First-principles data

(10$\bar{1}$4)-oriented ScNbC$_2$ surface [R$\bar{3}$m] / DFT (r2SCAN) (remark: on (10−14), next to C) / r²SCAN co-adsorption energy of adjacent H$_2$ fragments: -1.17 eV
Cs$_3$Hg$_2$MnCl$_9$ [R$\bar{3}$m] / HSE06+D3 / largest atomic magnetic moment: 4.49 μB / J$_s$: 0.00 T / magnetic energy difference ΔE = E$_{other}$ − E$_{FM}$ (lowest-energy other order): -1 meV per magnetic atom
CrTeBr [Pmmn] / r2SCAN+rVV10 / atomic volume: 26.4 Å3/atom
normal spinel CoGa$_2$O$_4$ / r2SCAN+U / calculated density: 5.98 g/cm³ / signed distance to the hull of all other phases (positive above): -50 meV/atom
LaNi$_4$Ga$_6$ [P$\bar{6}$m2] / DFT (r2SCAN) / formation enthalpy: -0.48 eV per atom
(013)-oriented Ga$_3$AlN$_4$ surface [Pm] / DFT (r2SCAN) / surface energy: 2.09 J m⁻²
(113)-oriented TiGeSi surface [Fdd2] / the study of adsorption in HSE06 (starting from r2SCAN's structures) (remark: on one of two sides that nearly tie) / H adsorption energy (HSE06): -0.223 eV
(110)-oriented Cu$_2$BeGeS$_4$ surface [I$\bar{4}$2m] / DFT (r2SCAN) (remark: may be polar) / surface energy: 0.58 J m⁻²
MoTeSe [P$\bar{3}$m1] / HSE06+D3 / atomic volume: 20.8 Å3/atom
CdTe / hybrid DFT (HSE06) / computed E$_g$ (direct): 1.57 eV / computed SOC-corrected band gap: 1.27 eV; vs experimental value: band gap = 1.45 eV (cubic), band gap = 1.44 eV (β, 300 K)
Ca$_{26}$CrF$_{54}$ [Immm] / DFT (r2SCAN) (remark: the magnetic order is undecided) / largest atomic magnetic moment: 3.26 μB / J$_s$: 0.04 T
MnCoP2 [Pmc21], (102) surface / DFT (r2SCAN) / surface energy: 1.29 J m⁻²
Li$_2$MgTl [Fm$\bar{3}$m] / r2SCAN+rVV10 / magnetization M: 0.00 μ_B/atom
LuAG (Lu$_3$Al$_5$O$_{12}$) / hybrid DFT (HSE06) / formation enthalpy: -3.39 eV per atom
Sr$_2$PtTiO$_6$ [I4/m], Cu interstitial defect / the study of a defect (r2SCAN, against HSE06's band edges) / defect formation energy E$_f$ (E$_F$ at midgap, most favorable chemical potentials): 4.14 eV / formation energy of the interstitial with the Fermi level at midgap, referenced to the pure element: 3.05 eV
(001)-oriented CaRh$_2$B$_2$ surface [Fddd], slab: large / RPBE / O adsorption energy (RPBE): -0.57 eV
In$_2$SiF$_6$ [Fm$\bar{3}$m] / PBE0 / computed E$_g$ (direct): 5.60 eV / calculated density: 3.86 g/cm³ / signed distance to the hull of all other phases (positive above): 8 meV/atom
Mn3Co4Al [I4/mmm] / r2SCAN+rVV10 (remark: 29% if the elements aren't told apart) / surface area fraction of the dominant form on the equilibrium crystal shape: 20 %
(111)-oriented beta-Mn-type Mo$_3$Al$_2$C surface / r2SCAN+rVV10 / surface energy: 2.60 J m⁻²
Cu2Al2Te3S [C2], (110) surface / band alignment (HSE06, as a correction to r2SCAN+rVV10) (remark: from the mean of two faces 0.4 eV apart) / minimum band offset relative to CdTe (HSE06): -0.14 eV / E$_v$(CdTe) − E$_v$ (HSE06, lowest-energy facet): -0.14 eV / E$_{CBM}$ − E$_{CBM}$(CdTe) for the most stable facet in HSE06: 0.62 eV
(10$\bar{1}$4)-oriented LiSmS$_2$ surface [R$\bar{3}$m] / DFT (r2SCAN) / surface energy: 0.50 J m⁻²
Sc2Rh5Sb [Pbam] / DFT (r2SCAN) / bulk modulus: 188 GPa
Sr$_3$Al$_2$As$_4$ [C2/c] / DFT (r2SCAN) / calculated density: 4.21 g/cm³ / signed distance to the hull of all other phases (positive above): -39 meV/atom / atomization energy per atom: 3.84 eV per atom; vs experimental value: density = 4.259 g/cm³ (monoclinic, 200 K, from X-ray cell)
HfTi$_2$C$_2$ [R$\bar{3}$m] / DFT (PBEsol) / calculated density: 7.72 g/cm³ / signed distance to the hull of all other phases (positive above): 79 meV/atom / N(E$_F$): 0.46 per eV per atom